## BH3 adsorbed on Ru(0001), with a quarter layer of O in hcp hollows (2×2), coverage 0.99 per nm², intact
r2SCAN+rVV10 results
remark: at best metastable, as a reacted form is lower in r2SCAN+rVV10
shortest B(adsorbate)-Ru(surface) bond length: 2.17 Å
shortest H(adsorbate)-Ru(surface) bond length: 1.71 Å
maximum change in B–H bond length upon adsorption: 0.173 Å